Calculated properties

With PBEsol+DMFT, we obtain for a film with its surfaces parallel to the (010) planes of Pb$_{2}$FeLiO$_{6}$ (~8 Å thick, indexed on the ordered crystal's axes, outermost Pb replaced by Hf) a largest lasting magnetic moment of any d shell in the paramagnetic regime of 3.788 μB and a largest instantaneous d-shell magnetic moment of 3.927 μB.
Calculations on a (11-20)-oriented surface of PdBaO$_{3}$ (P6$_{3}$mc) (slab thickness = 5.7 Å) with PBEsol+DMFT yield a largest lasting magnetic moment of any d shell in the paramagnetic regime of 0.000 μB and a largest instantaneous d-shell magnetic moment of 1.109 μB.
With PBEsol+DMFT, we obtain for PdPt$_{3}$Co$_{4}$ (P4/mmm) a largest lasting magnetic moment of any d shell in the paramagnetic regime of 1.560 μB and a largest instantaneous d-shell magnetic moment of 1.881 μB.
Calculations on a (100)-oriented surface of GaMnNi$_{2}$ (I4/mmm) (slab thickness = 7.5 Å) with PBEsol+DMFT yield a largest lasting magnetic moment of any d shell in the paramagnetic regime of 3.898 μB and a largest instantaneous d-shell magnetic moment of 3.985 μB.